{"formula": "tetragonal CsDyRh4Ge4", "sg": "#123", "xc": "r2SCAN meta-GGA", "D_calc [g/cm³]": 7.78, "formation energy ΔEcp relative to the most competing phases [meV per atom]": 21, "D(EF) [per eV per atom]": 0.41}
{"formula": "monoclinic KHf2S4", "sg": "#11", "xc": "r2SCAN meta-GGA", "D_calc [g/cm³]": 4.91, "cohesive energy Ec [eV/atom]": 5.46, "D(EF) [per eV per atom]": 0.318}
{"formula": "monoclinic Y7Cu16TaO32", "sg": "#3", "xc": "r²SCAN+U", "D_calc [g/cm³]": 6.45, "formation energy ΔEcp relative to the most competing phases [meV per atom]": 30, "D(EF) [per eV per atom]": 0.14}
{"formula": "tetragonal PbMn2Ti3O12", "sg": "#113", "xc": "r²SCAN+U", "D_calc [g/cm³]": 5.68}
{"formula": "monoclinic Cu2MgGeO4", "sg": "#12", "xc": "r2SCAN meta-GGA", "D_calc [g/cm³]": 5.48, "formation energy ΔEcp relative to the most competing phases [meV per atom]": 25, "cohesive energy Ec [eV/atom]": 4.73}
{"formula": "CoNiBeSi", "sg": "P4/nmm", "xc": "r2SCAN meta-GGA", "D_calc [g/cm³]": 6.66, "formation energy ΔEcp relative to the most competing phases [meV per atom]": 2, "cohesive energy Ec [eV/atom]": 4.97, "D(EF) [per eV per atom]": 0.33}
{"formula": "hexagonal Zr3Fe4Al12", "sg": "#194", "xc": "r2SCAN meta-GGA", "D_calc [g/cm³]": 4.78, "formation energy ΔEcp relative to the most competing phases [meV per atom]": 29, "cohesive energy Ec [eV/atom]": 4.57, "D(EF) [per eV per atom]": 0.42}
{"formula": "tetragonal Ba2LaYSnOS2", "sg": "#129", "xc": "r²SCAN+rVV10", "D_calc [g/cm³]": 5.14, "cohesive energy Ec [eV/atom]": 5.49, "D(EF) [per eV per atom]": 0.096}